hexagonal GaAl5 [No. 187] by HSE12s -> theoretical E_g 0.00 eV
monoclinic AlNbO4 by GAM -> theoretical lowest direct band-gap energy E_dir 3.752 eV